Calculated properties

formula & symmetry & method & remark & static dielectric constant \\
\hline
Mg₂Pb₃S₃Se₂ & R3̄m, #166 & GGA-PBEsol & doubtful & 50.0 \\